First-principles data

rock-salt MgO, vacancy-assisted diffusion of substitutional Ga on Mg sites, q = -1
functional: hybrid DFT (HSE06)
remark: this method missed its lab check
ΔE_m for three-dimensional migration: 2.01 eV

Ba4Y2Cu6O13 (space group Pmmm), (011) surface, ending in O (out of CuO3) over Cu
functional: DFT (r2SCAN)
work function: 5.02 eV